amorphous InGaZnO4 (cooled at 270 K/ps), O atom (neighbours Ga at 1.80 Å (which has 4 O), In at 2.05 Å (5 O), In at 2.21 Å (5 O); 3.08 Å from the defect) at interstitial H (charge -1; as H on metal; nearest metals In at 1.8 Å, In at 2.8 Å, Zn at 3.1 Å, Ga at 3.1 Å and Zn at 3.3 Å) by r2SCAN (remark: such values missed their lab check; a learned potential made the glass; usually not the lowest form at this charge) → NQCC C_Q for ¹⁷O 5.40 MHz, asymmetry parameter of the nuclear quadrupole interaction 0.56